Compound	Symmetry	Method	Calculated band gap [eV]
monoclinic KRbLaYTe4	P2/m, no. 10	DFT-HSE06	2.12